{"compound": "CsDyZnTe3", "space_group": "Cmcm", "method": "r²SCAN+rVV10", "mean phonon frequency ⟨ω⟩ for Cs atoms [cm⁻¹]": 55, "mean phonon frequency ⟨ω⟩ for Dy atoms [cm⁻¹]": 92, "mean phonon frequency ⟨ω⟩ for Zn atoms [cm⁻¹]": 127, "mean phonon frequency ⟨ω⟩ for Te atoms [cm⁻¹]": 100}
{"compound": "KPb2Br5", "space_group": "I4/mcm", "method": "r²SCAN+rVV10", "mean phonon frequency ⟨ω⟩ for K atoms [cm⁻¹]": 84, "mean phonon frequency ⟨ω⟩ for Pb atoms [cm⁻¹]": 58, "mean phonon frequency ⟨ω⟩ for Br atoms [cm⁻¹]": 90}
{"compound": "La2Zr2O5Se2", "space_group": "I4/mmm", "method": "r²SCAN", "mean phonon frequency ⟨ω⟩ for La atoms [cm⁻¹]": 128, "mean phonon frequency ⟨ω⟩ for Zr atoms [cm⁻¹]": 230, "mean phonon frequency ⟨ω⟩ for O atoms [cm⁻¹]": 380, "mean phonon frequency ⟨ω⟩ for Se atoms [cm⁻¹]": 145}
{"compound": "NdNi2Ge2", "space_group": "I4/mmm", "method": "r²SCAN", "mean phonon frequency ⟨ω⟩ for Nd atoms [cm⁻¹]": 109, "mean phonon frequency ⟨ω⟩ for Ni atoms [cm⁻¹]": 162, "mean phonon frequency ⟨ω⟩ for Ge atoms [cm⁻¹]": 176}
{"compound": "Hg(HF)2(AsF6)2", "space_group": "P-1", "method": "r²SCAN+rVV10", "mean phonon frequency ⟨ω⟩ for Hg atoms [cm⁻¹]": 78, "mean phonon frequency ⟨ω⟩ for As atoms [cm⁻¹]": 344, "mean phonon frequency ⟨ω⟩ for H atoms [cm⁻¹]": 1512, "mean phonon frequency ⟨ω⟩ for F atoms [cm⁻¹]": 339}
{"compound": "Sr5Ga2N4", "space_group": "Cmce", "method": "r²SCAN", "mean phonon frequency ⟨ω⟩ for Sr atoms [cm⁻¹]": 126, "mean phonon frequency ⟨ω⟩ for Ga atoms [cm⁻¹]": 157, "mean phonon frequency ⟨ω⟩ for N atoms [cm⁻¹]": 369}
{"compound": "BaPbGeO4", "space_group": "P2_12_12_1", "method": "r²SCAN", "mean phonon frequency ⟨ω⟩ for Ba atoms [cm⁻¹]": 105, "mean phonon frequency ⟨ω⟩ for Pb atoms [cm⁻¹]": 83, "mean phonon frequency ⟨ω⟩ for Ge atoms [cm⁻¹]": 292, "mean phonon frequency ⟨ω⟩ for O atoms [cm⁻¹]": 395}
{"compound": "CaSn5Te6", "space_group": "C2/m", "method": "r²SCAN+rVV10", "mean phonon frequency ⟨ω⟩ for Ca atoms [cm⁻¹]": 157, "mean phonon frequency ⟨ω⟩ for Sn atoms [cm⁻¹]": 71, "mean phonon frequency ⟨ω⟩ for Te atoms [cm⁻¹]": 84}